We ran r²SCAN on monoclinic Ta2BeP (space group P21/m) and found that its d_NN(Be–P) is 2.15 Å and its d_NN(Ta–Be) is 2.50 Å.

When tetragonal Rh5AgIn4 (space group P4/mmm) is calculated with r²SCAN, the hyperbolic bandwidth is 0.00 eV and the average imaginary part of the interband relative permittivity (800–2500 nm) is 30.

We ran r²SCAN on La6Zn5Ga (space group Cmmm) (remark: metallic, and in good metals electrons carry most of the heat) and found that its Pugh's ductility index (B/G) is 1.87, its longitudinal acoustic velocity is 3.64 km s⁻¹, its transverse speed of sound is 2.03 km s⁻¹, its mean sound velocity v_m is 2.26 km s⁻¹, its Debye temperature θ_D is 226 K and its minimum phonon thermal conductivity is 0.48 W/m-K.

When Sc3SbTe2 (space group Immm) is calculated with r2SCAN+rVV10, the shear modulus of elasticity is 37.6 GPa, the tensile modulus is 95.5 GPa, the ν is 0.27, the crystallographic density D_x is 5.62 g/cm³, the B is 69.3 GPa and the elastic anisotropy (universal index) is 1.5.